First-principles data

r2SCAN0 gives Cd₃Zn₃SeTe₅ [P3m1, #156] (P = 1.5 GPa) a computed band gap of 2.12 eV.